DFT results

With MACE-MPA-0 (machine-learned potential), we obtain for ScAlTa2O8 (Imm2) an arithmetic mean of the Voigt and Reuss shear moduli of 97.29 GPa, a Hill-averaged Young's modulus of 250.6 GPa, a Poisson's ratio (Hill) of 0.288, a longitudinal wave speed c_L in a polycrystal of 6.927 km/s, a v_t (polycrystal) of 3.781 km/s and a Debye temperature from elastic constants of 557.4 K.
Calculations on titanium niobium carbide (TiNbC) (R3m, no. 160) with PBEsol+DMFT yield a largest long-lived d-shell local moment in the paramagnetic state of 0.107 Bohr magnetons, a maximum instantaneous local moment of a d shell of 1.705 Bohr magnetons and a quasiparticle mass renormalization of 1.114.
Calculations on intermetallic Sr₂Pt₂Ga (C2/m, no. 12) with WC yield a D(E) averaged from about 0.4 eV below to about 0.4 eV above E_F of 0.450 states/eV per atom.
With GGA-PBEsol, we obtain for AgCuHgSiSe₄ (I4̄, no. 82) (remark: without LO-TO splitting) a top zone-centre optical mode of 391 cm⁻¹.
Calculations on rhodium copper silicide (Rh₂CuSi) (Fm3̄m, no. 225) with PET-MAD-S 1.6 (machine-learned potential) yield a formation energy of -0.58 eV atom⁻¹.
With EV93, we obtain for Sr₂Cu₂SSeF₂ (P4mm, no. 99) (remark: doubtful) a m_h* (harmonic average over directions) of 0.979 m_e.
With GGA-PBEsol, we obtain for tin silicide (SnSi₇) (R3, no. 146) ((0001)-plane biaxial strain: +1.5%) an average volume per atom of 19.7 Å3/atom.
With r²SCAN, we obtain for iron tungsten fluoride (FeWF₆) (Fm3̄m, no. 225) a crystallographic density D_x of 4.673 g/cm^3, an average nearest-neighbour interatomic distance of 1.987 Å, an a of 7.951 Å and a mean bond length between the W site and its 6 nearest neighbours of 1.986 Å.
With GGA-PBEsol, we obtain for CaMg₂P₂O₈ (R3̄, no. 148) an arithmetic mean of the Voigt and Reuss shear moduli of 48.77 GPa, a Hill-averaged Young's modulus of 122.7 GPa, an elastic stiffness coefficient c11 of 211.3 GPa, an elastic stiffness coefficient c12 of 86.69 GPa and an elastic stiffness coefficient c13 of 48.01 GPa.
With r2SCAN+rVV10, we obtain for SrNiSO6 (P312) a formation energy of -1.65 eV atom⁻¹.
With r²SCAN, we obtain for indium lead antimonide (InPbSb₂) (R3̄m, no. 166) a D(E) averaged from about 0.2 eV below to about 0.2 eV above E_F of 0.558 states/eV per atom and a ⟨v_F⟩ of 8.840 10⁵ m/s.
Calculations on intermetallic NbRhAl₂ (P4/mmm, no. 123) with r²SCAN yield a computed band gap E_g of 0.00 eV.
With r²SCAN, we obtain for LiLa₂AuO₂Se₂ (P4̄m2, no. 115) ((001)-plane biaxial strain: +1.6%) a lowest optical-branch frequency at the BZ center (negative for an imaginary mode) of 16.27 cm⁻¹, a mean electronic dielectric constant ε_∞ of 6.866 and a long-wavelength refractive index n_∞ averaged over polarisation directions of 2.620.
Calculations on B2 IrAl (Pm-3m) with M06-SX yield a D(E) averaged from about 0.2 eV below to about 0.2 eV above E_F of 0.121 states/eV per atom.
With HSE06+BSE, we obtain for CsHF (C2/m, no. 12) (+1.5% strain along the [100] axis, no transverse cell relaxation) an exciton binding energy (lowest direct state) of 1.367 eV, a first bright exciton energy E_X of 5.970 eV and a n(589 nm) with excitonic effects of 1.560.
With GGA-PBEsol, we obtain for SrCd2F6 (P-31m) a Debye temperature from elastic constants of 263.0 K.
With HSE, we obtain for indium bismuth nitride (In₄Bi₃N) (P4̄3m, no. 215) a D(E) averaged from about 0.4 eV below to about 0.4 eV above E_F of 0.397 states/eV per atom.
With DFT-LDA, we obtain for TiCu3 (I4/mmm) (on the lattice of TiAl3) a D(E) averaged from about 0.2 eV below to about 0.2 eV above E_F of 1.093 states/eV per atom, a ⟨v_F⟩ of 2.241 10⁵ m/s and a largest atomic spin magnetic moment of 0.058 Bohr magnetons.
Calculations on intermetallic Mn₂Fe₂Ni (I4mm, no. 107) (uniaxial strain ε = -0.5% along [001]) with SevenNet-0 (machine-learned potential) yield a lowest optical-branch frequency at the BZ center (negative for an imaginary mode) of 131.9 cm⁻¹.
With Stillinger-Weber (force field), we obtain for cadmium mercury sulfide (Cd₅Hg₃S₈) (P3m1, no. 156) ((0001)-plane biaxial strain: -1%) a lowest optical-branch frequency at the BZ center (negative for an imaginary mode) of 26.66 cm⁻¹.
With MACE-MPA-0 (machine-learned potential), we obtain for TiCo2Al3 (P4/mmm) an average volume per atom of 13.1 Å3/atom.
Calculations on KNaTeBr₆ (P312, no. 149) with DFT-LDA yield a computed band gap E_g of 2.40 eV.
Calculations on CdZn₃STe₃ (R3m, no. 160) with HSE yield a computed direct gap E_g,dir of 1.742 eV and a m_h* (harmonic average over directions) of 0.271 m_e.
With MACE-MPA-0 (machine-learned potential), we obtain for Ru3RhSn8 (P422) (-1% biaxial strain in the (100) plane) (remark: without LO-TO splitting) a top zone-centre optical mode of 180 cm⁻¹.